Calculated properties

HSE06 + SOC gives electrons in wurtzite ZnS in P63mc a Seebeck coefficient at 900 K (doping 1e+20 per cm³) of -89 μV/K.

r²SCAN gives tetragonal Bi2 Cl1 O4 Y1 in P4/mmm a rms displacement along one axis at 0 K (Y) of 0.036 Å, a rms displacement along one axis at 0 K (Bi) of 0.030 Å, a rms displacement along one axis at 0 K (O) of 0.056 Å and a rms displacement along one axis at 0 K (Cl) of 0.065 Å.

r²SCAN predicts that rhombohedral Ga1 O6 Sb1 Zn2 in R3 (remark: without LO-TO splitting) has a highest zone-center phonon frequency of 717 cm-1.

r²SCAN predicts that monoclinic O7 P2 Rb2 Sr1 in C2/c has a rms displacement along one axis at 298 K (Rb) of 0.142 Å, a rms displacement along one axis at 298 K (Sr) of 0.094 Å, a rms displacement along one axis at 298 K (P) of 0.093 Å and a rms displacement along one axis at 298 K (O) of 0.131 Å.

r²SCAN predicts that tetragonal Ag1 B1 O4 Zn2 in I-42m has an electron Frohlich coupling of 1.11, an electron polaron binding of 74 meV, an electron polaron mass of 0.37 m_e, a hole Frohlich coupling of 2.67, a hole polaron binding of 181 meV and a hole polaron mass of 2.9 m_e.

r²SCAN predicts that orthorhombic Ba2 O5 Sc1 Y1 in Cmc21 has a formation energy of -3.4 eV/atom.

r2SCAN+rVV10 gives orthorhombic Ba3 Pt1 Se2 in Immm (calculated at 300 K) a lattice thermal conductivity of 3.7 W/(m K), an isotopically pure lattice thermal conductivity of 3.7 W/(m K), a lattice thermal conductivity in 100 nm grains of 2.6 W/(m K), a lattice thermal diffusivity of 3.1 mm²/s, an isochoric heat capacity of 1.17 MJ/(m³ K) and a heat capacity weighted anharmonic linewidth percent of frequency of 1.2.

r²SCAN gives tetragonal Er1 Pt2 Si2 in P4/nmm a rms displacement along one axis at 0 K (Er) of 0.034 Å, a rms displacement along one axis at 0 K (Pt) of 0.032 Å and a rms displacement along one axis at 0 K (Si) of 0.047 Å.

r²SCAN predicts that orthorhombic O7 Ru1 Y3 in Amm2 has a formation energy of -3.0 eV/atom.

r2SCAN+U gives orthorhombic Ba2 Cl2 Co1 O6 Se2 in Pnnm (calculated at 300 K) a lattice thermal conductivity (a) of 1.4 W/(m K), a lattice thermal conductivity (b) of 0.88 W/(m K) and a lattice thermal conductivity (c) of 1.8 W/(m K).

HSE06 + SOC gives valence-band holes in pyrite-type silicon diphosphide a highest power factor over relaxation time (300 K) of 3.1 ×10¹⁰ W/(m K² s), a highest power factor over relaxation time (600 K) of 11 ×10¹⁰ W/(m K² s) and a highest power factor over relaxation time (900 K) of 21 ×10¹⁰ W/(m K² s).

r²SCAN predicts that MgBeSn2P4 in I-4 (at 600 K) has a lattice thermal conductivity within one 100 nm grain (a) of 4.6 W/(m K), a lattice thermal conductivity within one 100 nm grain (b) of 4.6 W/(m K) and a lattice thermal conductivity within one 100 nm grain (c) of 4.3 W/(m K).